Calculated properties

4H-SiC in P63mc, B on C's site next to Cl on C's site, 4H polytype, charge +1, spin 1/2, on the hexagonal site of C and the quasi-cubic site of C, about Cs symmetry, nucleus: B with 4 Si at 1.85 to 1.94 Å, part of the defect, 5.39 Å from the atom with the most spin by r²SCAN on HSE06 geometries => quadrupole coupling eQVzz/h of ¹¹B -0.45 MHz, net spin on the atom (in its Voronoi cell) 0.001 electrons
BN in F-43m, Si on B's site next to a vacancy of N, charge 0, spin 1, about C3v symmetry, nucleus: B with 4 N at 1.55 to 1.58 Å, 2.65 Å from the atom with the most spin, mean of 6 alike by hybrid DFT (HSE06) => quadrupole coupling eQVzz/h of ¹¹B 0.15 MHz, net spin on the atom (in its Voronoi cell) 0.004 electrons, net s spin on the atom (in its PAW sphere) 0.001 electrons